Calculated properties

crystal, symmetry, theory, remark, result
Ti5Sn2Si, I4/mcm, r2SCAN meta-GGA, -, largest atomic moment 0.32 μB; magnetisation 0.00 T; size of the spin polarisation at Fermi level 0.0 %; lead of parallel spins over the best other order -4 meV per magnetic atom
hexagonal Pt11Gd2, P6/mmm, DFT (PBE), -, largest atomic moment 6.89 μB; magnetisation 0.71 T; size of the spin polarisation at Fermi level 0.0 %; lead of parallel spins over the best other order 0.0 meV per magnetic atom
monoclinic ScEuNa2O4, Cm, r2SCAN meta-GGA, -, largest atomic moment 5.95 μB; magnetisation 0.68 T; lead of parallel spins over the best other order 3 meV per magnetic atom
monoclinic Fe5CaAs3, P2_1/m, r2SCAN meta-GGA, -, largest atomic moment 3.06 μB; magnetisation 0.75 T; size of the spin polarisation at Fermi level 2 %; lead of parallel spins over the best other order -35 meV per magnetic atom
tetragonal Ir5FeMn2B2, P4/mbm, r2SCAN meta-GGA, -, largest atomic moment 4.04 μB; magnetisation 0.00 T; size of the spin polarisation at Fermi level 0.0 %; lead of parallel spins over the best other order -20 meV per magnetic atom
orthorhombic VFePb2O6, Amm2, r2SCAN+U, -, largest atomic moment 3.86 μB; magnetisation 0.00 T; lead of parallel spins over the best other order -237 meV per magnetic atom
CoO2, R-3m, r2SCAN+U+rVV10, -, largest atomic moment 1.04 μB; magnetisation 0.00 T; lead of parallel spins over the best other order -19 meV per magnetic atom
monoclinic MoCrO4, C2/m, r2SCAN meta-GGA, -, largest atomic moment 2.29 μB; magnetisation 0.00 T; lead of parallel spins over the best other order -42 meV per magnetic atom
monoclinic Cr2CaF10, C2, r2SCAN+U, -, largest atomic moment 1.56 μB; magnetisation 0.00 T; lead of parallel spins over the best other order -5 meV per magnetic atom
monoclinic Cu3Ni3Mn4Si2, C2/m, r2SCAN meta-GGA, -, largest atomic moment 3.93 μB; magnetisation 0.00 T; size of the spin polarisation at Fermi level 0.0 %; lead of parallel spins over the best other order -134 meV per magnetic atom
tetragonal USbP, P4/nmm, r2SCAN+rVV10, -, largest atomic moment 1.97 μB; magnetisation 0.00 T; size of the spin polarisation at Fermi level 0.0 %; lead of parallel spins over the best other order -9 meV per magnetic atom
tetragonal EuS3, P-42_1m, r2SCAN+D3, -, largest atomic moment 6.83 μB; magnetisation 0.97 T; size of the spin polarisation at Fermi level 89 %; lead of parallel spins over the best other order 2 meV per magnetic atom
cubic Ce3Sb, Pm-3m, DFT (PBE), -, largest atomic moment 0.77 μB; magnetisation 0.29 T; size of the spin polarisation at Fermi level 38 %; lead of parallel spins over the best other order 21 meV per magnetic atom
orthorhombic MnSrP2, Cmme, r2SCAN meta-GGA, -, largest atomic moment 3.39 μB; magnetisation 0.00 T; lead of parallel spins over the best other order -174 meV per magnetic atom
Gd2Ru2In, Immm, r2SCAN meta-GGA, -, largest atomic moment 7.12 μB; magnetisation 1.52 T; size of the spin polarisation at Fermi level 16 %
LiNi(PO4)F, P-1, r2SCAN meta-GGA, -, largest atomic moment 0.95 μB; magnetisation 0.00 T; lead of parallel spins over the best other order -34 meV per magnetic atom
orthorhombic palladium(II) fluoride, Pbcn, r2SCAN meta-GGA, -, largest atomic moment 1.33 μB; magnetisation 0.00 T; lead of parallel spins over the best other order -110 meV per magnetic atom
hexagonal Tc3CsTe3, P6_3/m, DFT (PBEsol), the magnetic order is undecided, largest atomic moment 0.52 μB; magnetisation 0.11 T; size of the spin polarisation at Fermi level 33 %; lead of parallel spins over the best other order 0.0 meV per magnetic atom
tetragonal Cr2MgK4F11, P4_2/mmc, r2SCAN+U, -, largest atomic moment 3.05 μB; magnetisation 0.00 T; lead of parallel spins over the best other order -4.9 meV per magnetic atom
rhombohedral WCu3Ba4O12, R-3m, r2SCAN meta-GGA, -, largest atomic moment 0.95 μB; magnetisation 0.00 T; lead of parallel spins over the best other order -18 meV per magnetic atom
orthorhombic MoScI2Br4, Pmma, r2SCAN+rVV10, -, largest atomic moment 2.01 μB; magnetisation 0.00 T; lead of parallel spins over the best other order -216 meV per magnetic atom
tetragonal FeLiI4, P-42c, r2SCAN+U, -, largest atomic moment 3.85 μB; magnetisation 0.00 T; lead of parallel spins over the best other order -8 meV per magnetic atom
monoclinic GaCoSr2O5, Cc, r2SCAN meta-GGA, -, largest atomic moment 2.72 μB; magnetisation 0.00 T; lead of parallel spins over the best other order -92 meV per magnetic atom
orthorhombic In3ZnMg2Ce, Fmm2, DFT (PBE), -, largest atomic moment 0.99 μB; magnetisation 0.00 T; size of the spin polarisation at Fermi level 0.0 %; lead of parallel spins over the best other order -3 meV per magnetic atom